Calculated properties

BiSbTe3 [P21/m], sheet, 2 layers; LDA; electron affinity χ: 4.72 eV
tetragonal ordered Mg0.5Zn0.5O [P-4m2], (100) facet, 14.6 Å thick layer; r²SCAN; electron affinity χ: 3.42 eV
orthorhombic BaMgY2O5 [Immm], (100) facet, 3.8 Å thick layer; TPSS; electron affinity χ: 1.43 eV
orthorhombic BeHgS2 [Pmn21], (100) facet, 3.7 Å thick layer; LDA; electron affinity χ: 3.91 eV
trigonal In2Ga2PSb3 [P3m1], (11-20) facet, 4.3 Å thick layer; r²SCAN; electron affinity χ: 3.70 eV
rhombohedral LiMgH3 [R-3], (11-20) facet, 7.4 Å thick layer; r²SCAN; electron affinity χ: 1.75 eV
triclinic C3NH5Br [P-1], two-dimensional structure, layer count 2; rVV10; electron affinity χ: 3.16 eV
tetragonal Si3Ge2Sn [I-4m2], (100) facet, 8.0 Å film with H-terminated surfaces; MS-B86bl; electron affinity χ: 3.34 eV
tetragonal ScTiTaO6 [P42nm], (100) facet, 4.7 Å thick layer; GAM; electron affinity χ: 4.41 eV
tetragonal ordered Sn0.25Ge0.75 [I-42d], (110) facet, 6.3 Å film with H-terminated surfaces; r²SCAN; electron affinity χ: 3.40 eV
MgAg2TeSe4 [Imma], (110) surface, 5.6 Å film; BLYP; electron affinity χ: 4.16 eV
trigonal BaV2F6 [P-31m], (11-20) facet, 5.5 Å thick layer; HSE06 (remark: not the ground state); electron affinity χ: 1.85 eV
tetragonal BaGaAl [P4/nmm], (100) facet, 4.4 Å thick layer; rSCAN; electron affinity χ: 2.60 eV
Zr3Se4Te2, neutral missing selenium atom (site 1 of 2) in a sheet, calculated in a cell of 27 atoms; HSE06; electron affinity χ: 4.65 eV
trigonal LaNiO6I [P312], (11-20) facet, 7.8 Å thick layer; GGA-PBEsol; electron affinity χ: 5.20 eV
monoclinic Sn5GeSe6 [C2/m], (010) facet, 12.5 Å thick layer; HSE12s; electron affinity χ: 3.75 eV
Cu2CdSiSe3Te [Cm], (010) surface, 4.1 Å film; GGA-PBEsol; electron affinity χ: 4.06 eV
Ba2UCuO6 [I4/m], (100) surface, 5.7 Å film; GGA-PBEsol; electron affinity χ: 3.88 eV
monoclinic InHBr [C2/m], (110) facet, 12.7 Å thick layer; LDA (remark: doubtful: the cells may differ in a second way, such as a distortion that only some of them made, so their differences needn't come from the stated change); electron affinity χ: 3.49 eV
orthorhombic K2Li2SnTe4 [Fmm2], (110) facet, 8.6 Å thick layer; r²SCAN; electron affinity χ: 4.03 eV
In2AlAs3 [Cmc21], (110) surface, 8.2 Å film; optB88-vdW; electron affinity χ: 4.09 eV
monoclinic CaBiO2Cl [P21/m], (010) facet, 8.2 Å thick layer; r²SCAN+D4+SOC; electron affinity χ: 2.64 eV
monoclinic Ca2AlBiO6 [P21/c], (010) facet, 11.1 Å thick layer; HSE06; electron affinity χ: 4.79 eV
Rb2PdI6 [Fm-3m], (111) surface, 12.8 Å film; rev-vdW-DF2; electron affinity χ: 5.34 eV
rhombohedral Mg2CdZnTe4 [R3m], (11-20) facet, 9.0 Å thick layer; r²SCAN; electron affinity χ: 3.29 eV
BaI2O6 [C2/c], (110) surface, 12.3 Å film; HLE16; electron affinity χ: 4.10 eV
TeSe2, neutral Se vacancy in a sheet, 36-atom cell; r²SCAN (remark: doubtful: the cells may differ in a second way, such as a distortion that only some of them made, so their differences needn't come from the stated change); electron affinity χ: 4.56 eV
Sb2SeTe2 [P2/m], sheet, 2 layers; HSE06+D3; electron affinity χ: 4.44 eV
trigonal CaZn2Sb2 [P-3m1], (10-11) facet, 10.2 Å thick layer; r²SCAN; electron affinity χ: 3.42 eV
rhombohedral Pt3TeSe5 [R3], two-dimensional structure, layer count 2; mBEEF (remark: doubtful); electron affinity χ: 4.91 eV
Bi2Sb2S3Te3, neutral Te vacancy (6-fold site) in a sheet, 20-atom cell; SCAN+rVV10; electron affinity χ: 4.71 eV
orthorhombic TlF3 [Pnma], (100) facet, 8.8 Å thick layer; HSE06; electron affinity χ: 6.86 eV